DFT results

3C-SiC (F-43m), Al on Si's site next to B on C's site, 3C polytype, charge -1, spin 1/2, about C3v symmetry, nucleus: Si with 3 C at 1.89 to 1.91 Å and 1 B at 1.91 Å, 1.91 Å from the atom with the most spin, mean of 3 alike / HSE06 hybrid DFT (remark: the isotropic part lacks core polarization) / weakest principal silicon-29 hyperfine coupling 16.3 MHz / ²⁹Si hyperfine parameter A_2 (principal values ordered by magnitude) 20.4 MHz / largest-magnitude principal value of the ²⁹Si hyperfine tensor 22.8 MHz
elemental silicon-I, Au substitutional adjacent to a Sb substitutional, charge 0, spin 1, about C3v symmetry, nucleus: Si with 4 Si at 2.35 to 2.37 Å, 3.83 Å from the atom with the most spin, mean of 6 alike / HSE06 hybrid DFT (remark: the ground state is unsure; the isotropic part lacks core polarization) / weakest principal silicon-29 hyperfine coupling -5.10 MHz / ²⁹Si hyperfine parameter A_2 (principal values ordered by magnitude) -5.48 MHz / largest-magnitude principal value of the ²⁹Si hyperfine tensor -11.5 MHz